Crystal & System & Method & Remark & Net spin moment (charge state -1) [μB] & Length of the H atom's shortest bond, to Si (charge state -1) [Å] & Intrinsic atomic orbital (IAO) charge of the H atom (charge state -1) [e] \\
\hline
O vacancy with added H near the interface of SiO2 on the polar faces of 4H-SiC (model 3) & 0.8 Å deep in amorphous SiO2 measured from interface 1, SiO2 on the (0001) Si face of 4H-SiC & HSE06 & one site in one model; its depth differs with its charge & 0.00 & 1.469 & -0.20 \\